Simulation summary

* InGaZnO4 quenched into the amorphous state at 270 K ps⁻¹, Zn atom (bonded to 5 O; 3.98 Å from the defect) at interstitial H (charge -1; as H on metal; nearest metals Ga at 1.8 Å, Zn at 1.8 Å, Zn at 2.0 Å, Ga at 2.7 Å and In at 3.5 Å): LAK on r²SCAN geometries (remark: such values missed their lab check; a learned potential made the glass; usually not the lowest form at this charge; the sign means little, as η is near 1) C_Q(⁶⁷Zn) 17.7 MHz